Relaxed structures from a DFT study of an O vacancy near the interface of HfO2/SiO2 on Si(001)

They can include metastable forms and reference structures, such as a clean host or a free molecule. Learned potentials proposed many of the starting structures, and made any amorphous part.

A periodic cell (H4Hf33O129Si122, charge -1, net moment 1 μB), relaxed in r2SCAN:
288
Lattice="10.8885 0 0 0 10.8885 0 1.0762 -0.3654 37.9438" pbc="T T T"
O 2.853 2.746 0.125
O 8.318 8.122 0.166
Si 4.032 3.87 0.288
Si 9.459 9.281 0.256
Si 1.591 1.753 0.422
Si 2.005 7.07 0.37
Si 4.104 9.407 0.423
Si 7.192 6.99 0.481
Si 7.505 1.806 0.56
Si 9.175 3.585 0.604
Si 0.238 8.159 1.536
Si 2.821 0.067 1.613
Si 5.671 2.79 1.648
Si 8.48 0.029 1.708
Si 3.023 5.478 1.714
Si 5.633 8.208 1.742
Si 8.296 5.398 1.782
Si 0.097 2.777 1.856
Si 4.267 1.39 2.976
Si 9.777 6.803 2.989
Si 1.524 9.542 2.996
Si 7.034 9.583 3.047
Si 1.558 4.171 3.071
Si 4.339 6.815 3.126
Si 9.779 1.302 3.192
Si 6.921 4.115 3.153
Si 5.625 0.036 4.379
Si 2.924 2.749 4.372
Si 8.342 2.715 4.428
Si 0.206 5.5 4.434
Si 2.906 8.199 4.378
Si 8.402 8.173 4.364
Si 5.639 5.475 4.528
Si 0.252 10.843 4.489
Si 1.603 1.378 5.785
Si 6.978 1.372 5.777
Si 4.247 4.087 5.8
Si 9.726 4.096 5.768
Si 7.054 6.842 5.8
Si 1.564 6.854 5.776
Si 4.279 9.549 5.758
Si 9.733 9.502 5.793
Si 8.356 0.001 7.101
Si 0.207 2.732 7.12
Si 5.632 2.733 7.129
Si 2.903 5.477 7.123
Si 5.655 8.195 7.126
Si 2.946 0.022 7.151
Si 8.387 5.452 7.152
Si 11.09 8.163 7.156
Si 4.31 1.382 8.517
Si 9.71 1.364 8.466
Si 1.555 4.118 8.481
Si 6.994 4.085 8.49
Si 4.287 6.813 8.483
Si 9.739 6.809 8.529
Si 1.567 9.53 8.494
Si 7.023 9.549 8.493
Si 11.049 -0.02 9.814
Si 8.341 2.708 9.837
Si 2.947 2.786 9.819
Si 5.641 5.447 9.847
Si 2.946 8.18 9.844
Si 5.688 0.022 9.855
Si 11.091 5.442 9.871
Si 8.361 8.178 9.861
Si 1.556 1.38 11.059
Si 9.678 4.081 11.184
Si 1.58 6.818 11.207
Si 6.985 6.814 11.21
Si 4.351 9.53 11.189
Si 7.023 1.356 11.274
Si 4.31 4.103 11.259
Si 9.699 9.536 11.254
Si 2.961 0.082 12.381
Si 11.054 2.651 12.415
Si 5.67 2.725 12.639
Si 2.957 5.509 12.592
Si 8.334 5.457 12.556
Si 5.675 8.174 12.618
Si 11.101 8.17 12.563
Si 8.324 -0.044 12.682
Si 1.52 4.034 13.7
Si 1.665 9.603 13.729
Si 4.271 1.307 13.913
Si 9.78 1.319 13.915
Si 9.725 6.808 13.92
Si 7.01 4.114 14.011
Si 4.249 6.909 14.038
Si 6.997 9.474 14.144
Si 2.615 2.507 15.05
Si 0.553 0.176 15.149
Si 10.926 5.172 15.059
Si 8.719 2.96 15.175
Si 3.275 8.766 15.201
Si 5.085 10.394 15.22
Si 5.847 5.751 15.298
Si 8.232 7.836 15.449
O 1.561 1.381 15.608
O 9.834 4.075 15.68
O 7.05 6.756 15.767
H 0.825 5.799 16.145
O 3.051 3.316 16.396
O 8.157 2.182 16.505
H 5.356 -0.061 16.623
O 11.191 10.237 16.554
O 5.123 5.371 16.713
O 2.484 8.638 16.673
O 8.901 8.086 16.945
Si 1.278 9.347 17.516
Si 2.577 3.369 17.939
O 6.447 3.498 17.929
Si 7.848 2.689 18.007
O 10.019 5.9 17.988
O 1.051 3.96 18.062
Si 5.3 4.621 18.12
Si 9.781 7.493 18.181
O 11.221 8.231 18.213
O 9.207 3.458 18.496
O 2.661 1.887 18.56
O 3.806 4.2 18.631
Si 10.487 4.478 18.631
O 1.956 10.244 18.684
O 7.478 1.462 18.971
O 5.933 5.55 19.292
Si 2.061 0.743 19.512
O 9.012 7.732 19.623
O 11.45 1.253 19.903
O 6.666 10.05 20
O 10.717 4.714 20.206
Si 7.54 0.52 20.268
O 9.133 0.216 20.467
Si 6.382 5.16 20.8
O 2.936 0.567 20.857
Si 10.394 1 21.073
O 7.825 4.497 21.07
Si 9.21 7.965 21.219
Hf 6.003 8.774 21.327
O 5.286 4.126 21.441
O 6.39 6.628 21.51
O 10.382 8.922 21.597
O 7.085 1.193 21.658
O 3.258 5.729 21.678
Hf 9.711 4.427 21.812
O 4.143 8.208 21.83
O 10.031 2.384 21.913
O 9.333 6.547 22.063
O 7.872 8.536 22.054
O 2.84 3.125 22.171
Si 3.894 4.336 22.202
O 1.557 7.668 22.168
O 11.053 0.253 22.356
Si 3.03 7.167 22.365
O 5.405 10.249 22.594
Hf 3.149 1.008 22.768
O 11.294 4.777 23.121
Hf 0.706 9.21 23.133
Hf 7.594 6.612 23.322
O 2.602 9.937 23.296
Hf 6.581 0.831 23.548
O 4.887 1.926 23.542
O 1.6 1.774 23.748
O 6.473 4.995 23.839
O 3.857 4.559 23.864
O 8.865 4.837 23.935
Hf 10.434 1.51 23.982
O 8.416 1.955 24.023
O 3.377 7.189 24.032
O 5.895 7.608 24.017
Hf 1.845 3.798 24.164
Hf 4.453 9.185 24.153
Hf 10.461 6.005 24.683
O 11.469 7.822 24.669
O 8.773 7.418 24.758
O 10.591 10.566 24.762
O 6.258 10.123 24.921
Hf 7.502 3.589 25.017
Hf 5.041 5.924 24.987
O 3.767 0.309 25.083
O 11.001 3.049 25.262
O 1.404 5.468 25.417
O 6.541 1.703 25.514
Hf 4.528 2.227 25.691
O 2.694 3.013 25.904
O 5.592 4.036 25.973
Hf 2.15 7.304 26.022
O 3.682 8.744 26.012
O 6.709 6.333 26.335
O 3.756 6.015 26.5
O 9.862 5.961 26.583
O 8.534 9.653 26.679
Hf 8.412 7.491 26.765
Hf 10.513 10.388 26.819
Hf 6.802 10.623 26.792
O 1.469 0.748 26.876
O 8.001 3.78 26.9
O 1.298 9.124 26.893
Hf 3.077 10.468 26.926
O 9.92 1.421 27.038
Hf 0.959 2.692 27.169
O 4.626 1.059 27.382
Hf 6.53 4.963 27.906
O 10.062 7.899 28.02
O 1.957 6.899 28.068
O 7.238 1.169 28.169
O 10.398 3.895 28.201
O 2.233 3.826 28.318
Hf 8.865 2.495 28.359
O 4.905 3.813 28.536
Hf 3.434 5.489 28.505
O 8.104 6.148 28.538
Hf 10.037 5.837 28.77
O 5.248 6.532 28.785
O 2.831 9.73 28.889
O 10.625 10.321 28.889
Hf 0.888 8.515 28.99
Hf 5.577 1.918 29.206
Hf 5.696 8.496 29.297
O 0.926 1.882 29.354
O 7.303 3.489 29.393
O 5.406 -0.235 29.747
O 3.697 1.59 29.91
O 11.13 6.939 30.132
Hf 2.333 3.031 30.203
O 7.334 8.339 30.239
O 9.272 1.894 30.257
O 2.893 5.169 30.379
Hf 10.894 0.508 30.585
Hf 3.586 10.458 30.557
O 9.557 4.695 30.738
O 4.426 8.575 30.878
O 0.944 9.394 30.892
O 5.846 2.554 31.245
Hf 7.927 3.269 31.38
O 1.924 0.897 31.625
O 1.052 3.741 31.675
Si 7.696 8.467 31.818
Si 10.572 4.551 31.98
O 3.498 3.438 32.067
O 7.084 4.958 32.055
O 9.164 7.905 32.059
Hf 11.155 7.91 32.132
O 2.399 7.261 32.244
O 9.879 0.125 32.278
O 7.458 9.998 32.263
Si 4.821 2.648 32.513
Hf 2.513 5.235 32.459
O 7.81 1.742 32.619
O 11.22 5.865 32.648
O 6.521 7.625 32.653
O 3.197 9.884 32.718
Si 8.398 0.276 32.908
O 4.236 1.165 32.876
O 4.735 5.997 32.917
Hf 4.06 8.001 32.931
Si 2.726 0.518 33.014
Si 6.387 5.991 33.047
O 9.75 3.631 33.07
O 5.428 3.352 33.852
O 11.156 8.766 33.916
O 1.903 0.814 34.332
O 2.454 5.244 34.416
O 8.23 0.087 34.528
O 7.177 5.906 34.472
Si 9.965 3.469 34.734
O 3.428 7.662 34.796
O 11.495 2.926 35.071
O 8.777 2.525 35.246
O 9.251 7.495 35.223
O 3.471 2.573 35.327
O 9.605 4.941 35.284
Si 5.1 2.829 35.38
Si 2.453 6.503 35.431
Si 10.743 8.174 35.354
O 6.182 1.595 35.513
Si 1.939 1.996 35.456
Si 8.463 6.1 35.462
Si 7.794 1.26 35.554
O 11.828 7.025 35.695
O 5.432 3.829 36.623
O 10.797 9.247 36.6
O 1.847 1.301 36.914
O 2.865 5.929 36.894
O 8.145 0.796 37.049
O 7.831 6.036 36.955
H 10.734 3.638 37.215
H 5.832 9.615 37.157
O 4.1 7.908 37.878

A periodic cell (H4Hf33O129Si122, charge +1, net moment 1 μB), relaxed in r2SCAN:
288
Lattice="10.8885 0 0 0 10.8885 0 1.0762 -0.3654 37.9438" pbc="T T T"
O 2.849 2.745 0.11
O 8.316 8.119 0.144
Si 9.448 9.286 0.244
Si 4.027 3.87 0.279
Si 1.585 1.758 0.417
Si 1.991 7.07 0.385
Si 4.093 9.4 0.4
Si 7.502 1.809 0.543
Si 7.187 6.993 0.467
Si 9.174 3.589 0.584
Si 0.228 8.169 1.532
Si 2.818 0.065 1.595
Si 5.668 2.789 1.634
Si 8.472 0.033 1.695
Si 3.022 5.476 1.712
Si 5.627 8.212 1.724
Si 0.092 2.785 1.846
Si 8.296 5.4 1.763
Si 4.265 1.387 2.959
Si 9.772 6.804 2.976
Si 1.524 9.546 2.985
Si 7.029 9.584 3.031
Si 6.924 4.114 3.135
Si 1.556 4.172 3.063
Si 4.343 6.816 3.113
Si 9.777 1.304 3.176
Si 5.623 0.036 4.368
Si 2.924 2.746 4.362
Si 8.344 2.716 4.421
Si 0.205 5.504 4.425
Si 2.909 8.199 4.369
Si 8.398 8.175 4.352
Si 0.251 -0.041 4.479
Si 5.644 5.474 4.516
Si 4.282 9.549 5.748
Si 1.605 1.378 5.774
Si 6.978 1.371 5.764
Si 4.25 4.087 5.785
Si 9.73 4.097 5.758
Si 7.056 6.841 5.789
Si 1.565 6.854 5.766
Si 9.732 9.503 5.779
Si 2.949 0.021 7.146
Si 8.359 0.002 7.096
Si 0.212 2.734 7.116
Si 5.635 2.734 7.124
Si 2.908 5.476 7.116
Si 8.391 5.454 7.149
Si 0.204 8.165 7.149
Si 5.659 8.194 7.122
Si 4.316 1.379 8.51
Si 9.717 1.362 8.46
Si 1.563 4.117 8.475
Si 6.999 4.084 8.484
Si 4.293 6.81 8.477
Si 9.746 6.809 8.523
Si 1.57 9.53 8.488
Si 7.028 9.549 8.487
Si 11.056 -0.02 9.817
Si 8.348 2.705 9.837
Si 2.956 2.784 9.821
Si 5.648 5.446 9.848
Si 2.951 8.177 9.845
Si 5.694 0.021 9.857
Si 11.102 5.442 9.87
Si 8.369 8.179 9.862
Si 1.567 1.377 11.06
Si 9.691 4.079 11.18
Si 1.588 6.816 11.21
Si 6.992 6.817 11.207
Si 4.357 9.528 11.19
Si 7.031 1.352 11.273
Si 4.318 4.102 11.259
Si 9.708 9.534 11.256
Si 2.969 0.079 12.39
Si 11.067 2.651 12.421
Si 5.678 2.721 12.64
Si 2.968 5.507 12.599
Si 8.348 5.462 12.552
Si 5.684 8.171 12.628
Si 11.111 8.169 12.57
Si 8.332 -0.045 12.688
Si 1.535 4.03 13.707
Si 1.676 9.596 13.739
Si 4.287 1.3 13.919
Si 9.796 1.314 13.917
Si 9.736 6.807 13.924
Si 7.025 4.116 13.996
Si 4.263 6.898 14.049
Si 7.007 9.474 14.152
Si 2.63 2.497 15.053
Si 10.941 5.174 15.065
Si 0.566 0.17 15.16
Si 8.735 2.968 15.157
Si 3.291 8.758 15.209
Si 5.099 10.391 15.234
Si 5.868 5.737 15.302
Si 8.24 7.831 15.454
O 1.574 1.376 15.616
O 9.847 4.076 15.683
O 7.059 6.752 15.777
H 0.838 5.804 16.151
O 3.073 3.302 16.401
O 8.149 2.193 16.476
H 5.364 -0.063 16.638
O 11.207 10.23 16.566
O 5.16 5.321 16.715
O 2.503 8.629 16.68
O 8.914 8.079 16.95
Si 1.293 9.332 17.519
Si 2.584 3.354 17.936
Si 7.862 2.659 17.989
O 6.44 3.433 17.989
O 1.057 3.942 18.048
O 10.026 5.885 17.987
Si 5.307 4.579 18.126
Si 9.799 7.479 18.173
O 11.239 8.212 18.215
O 9.207 3.442 18.493
O 2.659 1.875 18.568
O 3.808 4.184 18.64
Si 10.493 4.457 18.61
O 1.968 10.221 18.699
O 7.563 1.38 18.91
O 5.939 5.518 19.297
Si 2.054 0.729 19.506
O 9.039 7.715 19.627
O 11.431 1.225 19.887
O 6.683 10.019 20
Si 7.55 0.496 20.238
O 10.726 4.68 20.193
O 9.121 0.184 20.561
Si 6.373 5.126 20.801
O 2.914 0.568 20.871
Si 10.413 0.974 21.087
O 7.822 4.488 21.108
Si 9.242 7.94 21.215
Hf 6.022 8.736 21.311
O 5.285 4.091 21.46
O 6.367 6.595 21.518
O 7.02 1.236 21.574
O 10.396 8.91 21.621
O 3.291 5.728 21.726
Hf 9.722 4.394 21.787
O 10.05 2.355 21.938
O 4.162 8.211 21.852
O 7.887 8.481 22.046
O 9.377 6.518 22.061
O 2.819 3.131 22.204
Si 3.901 4.32 22.227
O 1.578 7.644 22.202
O 11.131 0.25 22.357
Si 3.06 7.172 22.395
O 5.468 10.212 22.604
Hf 3.11 0.998 22.774
O 11.303 4.737 23.125
Hf 0.73 9.202 23.137
Hf 7.61 6.572 23.279
O 2.642 9.918 23.334
Hf 6.556 0.872 23.45
O 4.866 1.924 23.532
O 1.592 1.773 23.798
O 3.868 4.533 23.897
O 8.885 4.796 23.917
O 6.481 4.979 23.863
Hf 10.431 1.489 23.994
O 8.393 1.926 23.989
O 5.933 7.604 24.048
O 3.412 7.206 24.075
Hf 1.851 3.787 24.167
Hf 4.522 9.199 24.199
Hf 10.502 5.986 24.637
O 8.803 7.331 24.725
O 11.485 7.81 24.679
O 10.564 10.519 24.731
O 6.298 10.197 24.945
Hf 7.536 3.598 25.002
Hf 5.055 5.923 25.004
O 3.741 0.357 25.097
O 10.958 2.987 25.334
O 1.434 5.463 25.411
O 6.556 1.742 25.514
Hf 4.513 2.254 25.699
O 2.691 3.041 25.931
O 5.606 4.045 26.014
Hf 2.194 7.316 26.012
O 3.729 8.815 26.078
O 6.688 6.361 26.379
O 3.78 6.026 26.523
Hf 7.239 0.032 26.581
O 9.908 5.881 26.558
O 8.551 9.41 26.607
Hf 8.472 7.346 26.719
O 1.244 0.774 26.838
O 9.22 1.051 26.839
O 1.3 9.122 26.847
Hf 10.451 10.248 26.775
O 7.989 3.781 26.899
Hf 2.957 10.557 26.884
Hf 1.03 2.76 27.203
O 4.395 1.192 27.424
Hf 6.519 4.946 27.921
O 10.104 7.842 27.986
O 10.35 3.775 28.149
O 1.998 6.94 28.067
O 7.062 1.139 28.249
Hf 8.775 2.424 28.326
O 2.222 3.904 28.352
O 8.144 6.102 28.53
O 4.879 3.857 28.596
Hf 3.457 5.549 28.554
Hf 10.065 5.772 28.773
O 5.266 6.573 28.797
O 2.771 9.763 28.84
O 10.597 10.319 28.845
Hf 0.889 8.496 28.972
Hf 5.462 1.924 29.225
O 0.951 1.884 29.314
O 7.303 3.466 29.369
Hf 5.625 8.536 29.38
O 5.284 -0.281 29.702
O 3.633 1.575 29.99
O 11.139 6.914 30.112
O 9.268 1.863 30.198
Hf 2.315 3.067 30.234
O 7.297 8.352 30.234
O 2.878 5.2 30.407
Hf 10.877 0.507 30.552
Hf 3.461 10.436 30.559
O 9.568 4.675 30.704
O 4.356 8.539 30.88
O 0.982 9.392 30.857
O 5.819 2.548 31.241
Hf 7.909 3.267 31.37
O 1.871 0.884 31.644
O 1.034 3.739 31.687
Si 7.689 8.457 31.816
Si 10.553 4.556 31.979
O 7.055 4.951 32.026
O 9.162 7.899 32.011
O 3.483 3.449 32.069
Hf 11.155 7.915 32.131
O 9.863 0.094 32.229
O 2.38 7.269 32.286
O 7.442 9.984 32.26
Si 4.799 2.643 32.52
Hf 2.502 5.242 32.495
O 7.813 1.726 32.571
O 11.201 5.873 32.638
O 6.513 7.611 32.637
O 3.169 9.88 32.719
Si 8.392 0.263 32.89
O 4.2 1.167 32.881
O 4.714 6.002 32.931
Si 2.695 0.516 33.029
Si 6.37 5.979 33.041
Hf 4.033 8.002 32.999
O 9.713 3.641 33.051
O 5.418 3.35 33.846
O 11.131 8.768 33.901
O 1.875 0.803 34.347
O 2.427 5.242 34.438
O 8.231 0.095 34.507
O 7.169 5.89 34.453
Si 9.944 3.473 34.726
O 3.402 7.653 34.832
O 11.476 2.927 35.045
O 8.746 2.535 35.22
O 9.223 7.503 35.195
O 3.453 2.574 35.309
O 9.598 4.949 35.266
Si 10.712 8.183 35.347
Si 5.085 2.822 35.377
Si 7.78 1.261 35.542
O 6.166 1.585 35.495
Si 1.92 2.001 35.457
Si 8.449 6.101 35.452
Si 2.413 6.494 35.464
O 11.792 7.029 35.687
O 5.423 3.827 36.611
O 10.776 9.26 36.583
O 1.827 1.315 36.914
O 2.818 5.918 36.918
O 7.818 6.038 36.941
O 8.143 0.798 37.031
H 5.814 9.601 37.126
H 10.732 3.636 37.193
O 4.09 7.895 37.864

A periodic cell (H4Hf33O129Si122, charge +2), relaxed in r2SCAN:
288
Lattice="10.8885 0 0 0 10.8885 0 1.0762 -0.3654 37.9438" pbc="T T T"
O 2.87 2.692 0.047
O 8.316 8.047 0.141
Si 4.013 3.845 0.282
Si 9.439 9.22 0.297
Si 1.611 1.694 0.362
Si 1.971 6.988 0.358
Si 4.082 9.316 0.379
Si 7.479 1.762 0.479
Si 9.171 3.522 0.545
Si 7.21 6.906 0.5
Si 0.227 8.095 1.541
Si 2.821 0 1.569
Si 5.662 2.739 1.609
Si 8.428 -0.015 1.673
Si 2.988 5.414 1.717
Si 5.615 8.133 1.709
Si 0.095 2.706 1.792
Si 8.317 5.318 1.78
Si 4.259 1.331 2.939
Si 9.774 6.738 2.992
Si 1.524 9.49 2.975
Si 7.005 9.522 3.02
Si 9.759 1.25 3.144
Si 6.917 4.045 3.132
Si 1.527 4.096 3.052
Si 4.322 6.756 3.108
Si 2.911 2.684 4.349
Si 8.383 8.118 4.347
Si 5.608 -0.021 4.361
Si 8.338 2.654 4.418
Si 0.198 5.433 4.434
Si 2.9 8.146 4.37
Si 5.63 5.412 4.506
Si 0.23 10.792 4.458
Si 1.585 1.321 5.764
Si 6.968 1.31 5.761
Si 4.235 4.027 5.779
Si 9.713 4.038 5.765
Si 1.557 6.795 5.767
Si 7.038 6.786 5.784
Si 9.719 9.449 5.772
Si 4.268 9.497 5.75
Si 8.347 -0.056 7.099
Si 2.93 -0.03 7.144
Si 5.622 2.678 7.12
Si 11.088 2.677 7.119
Si 2.899 5.42 7.12
Si 5.646 8.142 7.123
Si 11.078 8.11 7.146
Si 8.373 5.402 7.15
Si 4.297 1.33 8.511
Si 9.702 1.308 8.465
Si 6.981 4.032 8.486
Si 1.548 4.064 8.482
Si 4.28 6.758 8.481
Si 9.728 6.759 8.526
Si 1.553 9.478 8.488
Si 7.013 9.495 8.495
Si 11.041 -0.072 9.823
Si 2.94 2.734 9.833
Si 8.333 2.657 9.842
Si 2.934 8.129 9.848
Si 5.678 -0.025 9.86
Si 5.633 5.396 9.855
Si 11.084 5.394 9.877
Si 8.354 8.126 9.875
Si 1.546 1.329 11.073
Si 9.671 4.033 11.192
Si 1.57 6.771 11.216
Si 6.975 6.762 11.222
Si 4.337 9.485 11.193
Si 7.014 1.31 11.282
Si 4.303 4.057 11.272
Si 9.694 9.486 11.268
Si 2.95 0.032 12.404
Si 11.046 2.606 12.437
Si 8.326 5.407 12.579
Si 2.95 5.466 12.609
Si 5.665 8.132 12.63
Si 11.097 8.123 12.585
Si 8.319 -0.085 12.697
Si 5.668 2.681 12.658
Si 1.516 3.99 13.72
Si 1.655 9.556 13.761
Si 4.269 1.261 13.927
Si 9.771 1.277 13.941
Si 9.719 6.761 13.939
Si 7.005 4.065 14.043
Si 4.241 6.872 14.054
Si 6.99 9.435 14.153
Si 2.617 2.463 15.066
Si 10.921 5.127 15.083
Si 0.549 0.141 15.177
Si 8.719 2.914 15.217
Si 3.276 8.733 15.233
Si 5.088 10.357 15.243
Si 5.843 5.722 15.313
Si 8.225 7.8 15.46
O 1.562 1.345 15.634
O 9.835 4.031 15.725
O 7.048 6.719 15.795
H 0.824 5.76 16.164
O 3.064 3.268 16.418
H 5.361 -0.096 16.646
O 8.174 2.138 16.565
O 11.193 10.217 16.595
O 5.101 5.36 16.73
O 2.503 8.634 16.721
O 8.898 8.067 16.961
Si 1.282 9.328 17.548
O 6.453 3.5 17.938
Si 7.845 2.682 18.043
Si 2.579 3.339 17.95
O 10.013 5.881 18.003
O 1.052 3.93 18.075
Si 5.287 4.602 18.123
Si 9.788 7.476 18.18
O 11.229 8.203 18.242
O 2.651 1.868 18.607
O 9.201 3.447 18.557
Si 10.492 4.459 18.621
O 3.804 4.17 18.656
O 1.929 10.22 18.751
O 7.454 1.511 19.076
O 5.914 5.528 19.314
Si 2.037 0.731 19.544
O 9.031 7.715 19.646
O 11.432 1.257 19.96
O 6.638 10.086 20.077
O 10.736 4.71 20.209
Si 7.513 0.554 20.352
O 9.101 0.239 20.572
Si 6.351 5.16 20.816
O 2.9 0.574 20.918
Si 10.38 1.022 21.128
O 7.808 4.546 21.149
Si 9.231 7.977 21.224
Hf 5.984 8.764 21.343
O 5.267 4.126 21.489
O 6.34 6.636 21.523
O 10.37 8.967 21.632
O 7.054 1.193 21.768
Hf 9.72 4.444 21.784
O 3.244 5.739 21.762
O 4.106 8.244 21.887
O 10.017 2.404 21.986
O 9.387 6.57 22.11
O 7.866 8.508 22.051
O 2.815 3.137 22.234
Si 3.881 4.337 22.249
O 1.521 7.671 22.243
O 11.064 0.295 22.426
Si 3.003 7.19 22.407
O 5.459 10.205 22.694
Hf 3.109 1.045 22.802
O 11.282 4.778 23.146
Hf 0.69 9.253 23.159
Hf 7.589 6.626 23.285
O 2.593 9.966 23.358
Hf 6.564 0.79 23.64
O 4.903 1.923 23.597
O 1.588 1.809 23.843
O 6.45 5.038 23.841
O 3.851 4.533 23.932
Hf 10.42 1.535 24.038
O 8.856 4.87 23.967
O 5.876 7.634 24.008
O 8.382 1.942 24.086
O 3.358 7.21 24.09
Hf 1.808 3.834 24.214
Hf 4.428 9.183 24.185
Hf 10.471 6.083 24.621
O 8.764 7.476 24.729
O 11.459 7.905 24.721
O 10.484 10.588 24.833
Hf 7.516 3.61 24.947
Hf 5.014 5.979 24.968
O 6.079 10.131 25.142
O 3.649 0.435 25.159
O 10.991 3.072 25.345
O 1.401 5.537 25.405
O 6.509 1.679 25.642
Hf 4.488 2.312 25.684
O 5.639 4.101 25.962
O 2.67 3.129 26.052
Hf 2.108 7.372 26.061
O 3.641 8.829 26.075
O 6.669 6.498 26.314
O 9.911 6.066 26.542
O 3.773 6.111 26.56
Hf 8.433 7.527 26.719
O 8.071 3.839 26.813
O 1.356 0.79 26.893
O 8.301 9.692 26.87
Hf 10.371 10.385 26.882
Hf 2.976 10.556 26.933
Hf 6.568 -0.099 27.003
O 1.256 9.194 26.951
O 9.831 1.438 27.107
Hf 0.964 2.739 27.227
O 4.545 1.209 27.42
Hf 6.57 5.018 27.732
O 10.054 8.022 27.988
O 1.796 6.839 28.068
O 10.44 3.98 28.212
O 7.17 1.369 28.279
Hf 8.871 2.634 28.341
O 4.852 3.863 28.4
O 8.154 6.188 28.419
Hf 3.359 5.515 28.481
O 2.259 3.825 28.625
O 5.525 10.048 28.608
Hf 10.099 5.952 28.715
O 5.335 6.316 28.755
O 10.539 10.367 28.937
O 2.755 9.72 28.958
Hf 0.851 8.619 29.051
Hf 5.559 2.243 29.164
O 0.887 1.814 29.335
O 7.281 3.699 29.358
O 3.95 1.322 30.055
Hf 4.25 10.091 30.101
O 11.11 7.032 30.16
O 9.218 2.099 30.279
Hf 2.323 2.695 30.32
O 7.065 7.921 30.422
O 3.486 5.861 30.463
Hf 10.821 0.508 30.658
O 9.48 4.87 30.717
Hf 5.532 6.667 30.657
O 11.681 9.508 30.966
O 4.564 8.368 31.05
O 5.819 2.877 31.196
Hf 7.948 3.405 31.331
O 1.113 4.07 31.332
O 1.727 1.206 31.718
Si 7.59 8.534 31.81
O 3.485 3.651 31.915
Si 10.585 4.678 31.873
O 6.859 5.356 31.861
O 7.266 10.131 31.953
O 9.105 8.14 32.058
O 9.688 0.195 32.243
Hf 11.057 8.037 32.207
Hf 2.471 5.457 32.333
O 2.309 7.497 32.37
O 3.361 10.1 32.368
O 7.669 1.857 32.504
Si 4.803 2.896 32.49
O 11.194 5.959 32.635
Si 8.178 0.353 32.783
Si 2.805 0.658 32.846
O 4.241 1.434 32.862
O 9.838 3.644 32.924
O 4.765 6.283 32.873
O 6.612 7.808 32.977
Hf 3.904 8.271 33.126
Si 6.415 6.164 33.225
O 5.378 3.621 33.827
O 11.101 8.856 33.982
O 2.089 0.71 34.27
O 2.527 5.353 34.27
O 7.951 0.083 34.37
O 7.276 5.74 34.487
Si 10.038 3.394 34.619
O 11.554 2.826 34.913
O 3.377 7.743 34.921
O 8.831 2.433 35.032
O 9.692 4.855 35.206
O 9.257 7.429 35.206
O 3.458 2.658 35.257
Si 5.067 2.969 35.348
Si 7.733 1.289 35.447
O 6.162 1.753 35.387
Si 2.002 1.919 35.377
Si 2.424 6.49 35.436
Si 10.719 8.17 35.392
Si 8.566 6 35.501
O 11.792 6.985 35.626
O 5.392 3.911 36.624
O 10.787 9.209 36.639
O 1.891 1.239 36.83
O 8.106 0.822 36.926
O 2.806 5.849 36.861
O 7.913 5.897 36.962
H 10.708 3.567 37.14
H 5.796 9.507 37.093
O 4.077 7.808 37.842
